the Tl4Sr5O7 (001) surface in P2_1/m was studied in r2SCAN meta-GGA, where its surface formation energy equals 0.07 J/m^2.
Within r2SCAN meta-GGA, the Mg6Hf9N16 (24-1) surface in P2 is found to have a surface formation energy of 1.37 J/m^2.